Crystal; Symmetry; Case; Functional; Remark; Result
MgSnSb2; I-42d, no. 122; -; r2SCAN meta-GGA; -; calculated direct band gap 0.754 eV
HfTaS2Se2; Cm, no. 8; -; rev-vdW-DF2; -; average DOS within approximately ±0.4 eV of the Fermi level 0.341 states/eV per atom
La2Ni4AlP3; P-4m2, no. 115; neutral missing La atom, supercell size: 30 atoms, reference: pure elements; mBEEF; doubtful: it includes the strain energy of another functional's geometry; ΔEf 4.6 eV
Ta2Mo; P-3m1, no. 164; -; EAM (force field); -; "GH 79.69 GPa; Young's modulus (Voigt–Reuss–Hill average) 212.0 GPa; C11 323.9 GPa; C12 156.6 GPa; C13 144.2 GPa; C33 336.6 GPa"
CaPuO4; R-3m, no. 166; (11-20)-oriented surface, 7.7 Å thick film; PBEsol+U; -; largest local spin magnetic moment μ_spin 2.730 μ_B
TiMoS3Te; P3m1, no. 156; In incorporated on the Mo sublattice (next to 6 S), site fraction 1/6; r²SCAN+D3(BJ); -; "lattice parameter a 3.387 Å; c-axis length 24.98 Å; average of the 6 shortest interatomic distances from the doping site 2.656 Å; ΔV/V (per-atom volumes) 2.589 %"
Pt4AgCu5; P4/mmm, no. 123; (101)-oriented surface, 10.8 Å thick film; HISS; -; average DOS within approximately ±0.2 eV of the Fermi level 0.314 states/eV per atom
VMn2Co; Fm-3m, no. 225; -; DFT-LDA; doubtful: it includes the strain energy of another functional's geometry; ΔHf 0.1 eV/atom